rev-vdW-DF2 gives subsurface phosphorus occupying an interstitial position in Si-terminated NbSi<sub>2</sub>(10-12) (1.0 phosphorus atoms per nm², in the most stable of the sites lying up to 2.15 Å under the surface) (remark: a host atom moved far off its site; metastable, as a structure with a displaced host atom lies over 1 eV lower) a height of P above the clean surface's top atoms of -1.63 Å, a distance from P to the nearest Si of 2.31 Å, a distance from P to the nearest Nb of 2.37 Å and a Bader charge of P of -1.18 e.
rev-vdW-DF2 predicts that atomic P on the Si-terminated ZrSi2(021) surface (axes c < a < b, 1.6 P atoms/nm², most stable site) has a height of P above the clean surface's top atoms of 0.89 Å, a distance from P to the nearest Si of 2.23 Å and a Bader charge of P of -1.12 e.